PBEsol predicts that Mg diffusion along the Σ19 (331)[1-10] symmetric tilt grain boundary in fcc Al (remark: the same calculation in r2SCAN missed its lab check) has a segregation energy from the energetically most favorable site in bulk aluminum (negative if exothermic) of -0.21 eV.
r2SCAN gives H diffusion along the Al(111)/Ti-terminated TiN(111) coincidence interface (lattices matched 13:12 by surface cells, in-plane rotation 16.1°, TiN lattice strained to fit by -1.7% and -1.7%) (remark: this method missed its lab check; an idealized interface) a segregation energy from the energetically most favorable site in bulk aluminum (negative if exothermic) of -0.74 eV.